Simulation summary

- Ir(C₂H₄)₂* dissociation into Ir(C₂H₄)* and C₂H₄* on Ir(111): RPBE//rev-vdW-DF2 activation barrier from the adsorbed reactant 0.32 eV
- splitting of CHNH₂* into NH₂* + CH* on the mixed aluminum/nickel-terminated NiAl(110) surface: RPBE//rev-vdW-DF2 activation barrier from the adsorbed reactant 0.84 eV
- F-transfer step from adsorbed SiF₃ to the Mo(110) surface, SiF₃* → SiF₂* + F*: r2SCAN+rVV10//rev-vdW-DF2 (remark: the same calculation in rev-vdW-DF2 missed its lab check) activation barrier from the adsorbed reactant 0.63 eV
- H-transfer step from adsorbed HCOO to the Ru(101̄5) surface, HCOO* → CO₂* + H*: RPBE//rev-vdW-DF2 activation barrier from the adsorbed reactant 1.30 eV
- H-H bond scission in adsorbed H₂ to give 2 H* on Rh(111): RPBE//rev-vdW-DF2 (remark: it probably has a faster way to split) activation barrier from the adsorbed reactant 0.03 eV, energy of the transition state relative to the gas-phase reactant -0.19 eV
- the reaction Al(N(CH3)2)Cl* → Al(N(CH3)2)* + Cl* on Al-terminated θ-CuAl2(001): r2SCAN+rVV10//rev-vdW-DF2 (remark: the same calculation in rev-vdW-DF2 missed its lab check; the surface itself rearranges) activation barrier from the adsorbed reactant 0.82 eV